Simulation summary

[r²SCAN+rVV10] Pd3Ni3Ge2Si in No. 189 (remark: doubtful: it includes the strain energy of another functional's geometry): heat of formation = -0.50 eV/atom
[SevenNet-l3i5 (machine-learned potential)] potassium rhodium fluoride KRhF6 in No. 166: heat of formation = -1.89 eV/atom
[DFT-HSE06] Sr2PtAuAl12 intermetallic in No. 139: heat of formation = -0.45 eV/atom
[DFT-HSE06] yttrium scandium indium nitride YSc2InN4 in No. 10: heat of formation = -1.44 eV/atom
[DFT-HSE06] Ni5PdAgBi intermetallic in No. 38 (remark: doubtful: the cell isn't fully relaxed): heat of formation = -0.01 eV/atom
[DFT-PBEsol] lutetium scandium niobium oxide LuScNb2O8 in No. 3: heat of formation = -3.21 eV/atom
[PET-OMat-S (machine-learned potential)] YRhAl5 intermetallic in No. 123: heat of formation = -0.62 eV/atom
[DFT-r2SCAN] Ag2Al2SO3 in No. 5: heat of formation = -1.85 eV/atom
[r²SCAN+D3(BJ)] delafossite ScAgO2 in R-3m: heat of formation = -2.52 eV/atom
[AM05] palladium nickel telluride Pd2NiTe6 in No. 162: heat of formation = -0.23 eV/atom
[r²SCAN+rVV10] MnAsSe4 in No. 12, ultrathin sheet, thickness 1 layer (remark: doubtful: it includes the strain energy of another functional's geometry): heat of formation = -0.26 eV/atom
[DFT-r2SCAN] Co5Pt4 in I4/mmm: heat of formation = -0.13 eV/atom
[r²SCAN+rVV10] calcium manganese iron silicide CaMnFeSi2 in No. 119: heat of formation = -0.42 eV/atom
[rVV10] Ge2Bi2S5 in No. 164, ultrathin sheet, thickness 1 layer: heat of formation = -0.40 eV/atom
[DFT-PBEsol] strontium silver bismuth selenide SrAgBiSe3 in No. 11: heat of formation = -0.85 eV/atom
[MACE-MPA-0 (machine-learned potential)] MgHf4Zn intermetallic in No. 123: heat of formation = -0.08 eV/atom
[PET-MAD-S 1.6 (machine-learned potential)] lanthanum gold gallium silicide LaAu2GaSi in No. 129: heat of formation = -0.75 eV/atom
[AM05] cadmium tungsten selenide CdWSe4 in No. 30 (remark: doubtful: it includes the strain energy of another functional's geometry): heat of formation = -0.14 eV/atom
[PET-MAD-S 1.6 (machine-learned potential)] niobium nitride Nb4N5 in No. 87: heat of formation = -1.25 eV/atom
[r²SCAN+SOC] Ag3SeF2 in No. 71: heat of formation = -0.85 eV/atom
[MACE-MPA-0 (machine-learned potential)] Zr4Cu3 intermetallic in No. 139: heat of formation = -0.14 eV/atom
[DFT-r2SCAN] manganese iron boride Mn7FeB8 in No. 8 (remark: doubtful: it includes the strain energy of another functional's geometry): heat of formation = -0.44 eV/atom
[DFT-r2SCAN] zirconium titanium tantalum silicide ZrTiTa3Si4 in No. 4: heat of formation = -0.78 eV/atom
[r²SCAN+rVV10] sodium rhodium fluoride NaRhF6 in No. 225 (remark: doubtful: it includes the strain energy of another functional's geometry): heat of formation = -1.97 eV/atom
[DFT-r2SCAN] Ba2Sb3AsP2 in No. 1: heat of formation = -0.67 eV/atom
[WC] V4Cr2Mn3 in P-3m1 (remark: doubtful: it includes the strain energy of another functional's geometry): heat of formation = -0.18 eV/atom
[DFT (LDA)] Al3B2As5 in No. 44 (remark: doubtful: it includes the strain energy of another functional's geometry): heat of formation = -0.14 eV/atom
[DFT-HSE06] zirconium tungsten germanide ZrWGe in No. 62 (remark: doubtful: it includes the strain energy of another functional's geometry): heat of formation = -0.57 eV/atom
[DFT-HSE06] scandium bismuth telluride Sc3BiTe2 in No. 139 (remark: doubtful: it includes the strain energy of another functional's geometry): heat of formation = -1.12 eV/atom
[DFT-r2SCAN] magnesium tin iron fluoride MgSnFeF6 in No. 5: heat of formation = -2.80 eV/atom
[DFT-r2SCAN] lead zirconium titanium oxide Pb4Zr3TiO12 in No. 8: heat of formation = -2.67 eV/atom
[DFT-PBEsol] UCo in I213: heat of formation = -0.26 eV/atom